compound & space group & system & theory & remark & result & observed \\
\hline
cubic CdF$_6$MgRb$_2$ & Fm$\bar{3}$m, no. 225 & +2% isotropic strain within the (001) plane & hybrid DFT (HSE06) & doubtful: two programs disagree under PBEsol & harmonic average of the effective mass of holes over crystal directions 7.661 m_e & - \\
rhombohedral Cu$_3$K$_2$P$_2$Rb & R$\bar{3}$m, no. 166 & +0.75% uniaxial deformation along [11$\bar{2}$0] & hybrid DFT (HSE06) & doubtful & harmonic average of the effective mass of holes over crystal directions 0.887 m_e & - \\
wurtzite zinc monoselenide & - & -2.25% uniaxial deformation along [1$\bar{1}$00] & GLLB-SC & - & harmonic average of the effective mass of holes over crystal directions 0.342 m_e & unstrained ZnSe (zincblende, F-43m): hole mass 0.6 m_e (300 K) \\
orthorhombic Ba$_2$HfS$_4$ & Pbam, no. 55 & - & DFT (r2SCAN) & - & harmonic average of the effective mass of holes over crystal directions 0.645 m_e; isotropic shear modulus μ (Hill approximation) 26.75 GPa; modulus of elasticity (Hill average) 68.32 GPa; Hill-averaged Poisson ratio 0.277; polycrystalline longitudinal sound velocity 4.167 km/s & - \\